{"compound": "hexagonal FeSi (iron monosilicide)", "space_group": "P63/mmc", "system": "optimized from the NiAs prototype", "method": "DFT (PBE)", "remark": "doubtful", "ΔE_f [eV atom⁻¹]": -0.30, "experiment": "FeSi (P213): formation enthalpy -80.3 kJ/mol, or -0.416 eV/atom (298 K)"}
{"compound": "LaCu2Ge2", "space_group": "I4/mmm", "method": "DFT (PBEsol)", "ΔE_f [eV atom⁻¹]": -0.60}
{"compound": "AgScSe2", "space_group": "P4/mmm", "method": "DFT-LDA", "ΔE_f [eV atom⁻¹]": -1.00}
{"compound": "rhombohedral NbTaK2O6", "space_group": "R3m", "method": "DFT-LDA", "remark": "doubtful: it includes the strain energy of another functional's geometry", "ΔE_f [eV atom⁻¹]": -2.96}
{"compound": "In2Al2As3P", "space_group": "P1", "method": "PET-OMat-S (machine-learned potential)", "ΔE_f [eV atom⁻¹]": -0.36}
{"compound": "trigonal AlScBN3", "space_group": "P3m1", "method": "MACE-MPA-0 (machine-learned potential)", "ΔE_f [eV atom⁻¹]": -1.00}
{"compound": "trigonal GaIn2PSb2", "space_group": "P3m1", "method": "optB86b-vdW", "ΔE_f [eV atom⁻¹]": -0.08}
{"compound": "TiWAl4", "space_group": "Amm2", "method": "DFT (r2SCAN)", "ΔE_f [eV atom⁻¹]": -0.24}